Calculated properties

When lutetium and tantalum co-doped o-Hf0.5Zr0.5O2 (Pbcn), dopant contents 3.12% Lu and 3.12% Ta of cation sites (zero pressure, one Hf15Zr15LuTaO64 SQS) is calculated with r2SCAN+rVV10, the effective coordination number of Ta is 5.8, the mean bond length at Ta sites is 1.988 Å, the effective coordination number of O is 2.9 and the mean bond length at O sites is 2.086 Å.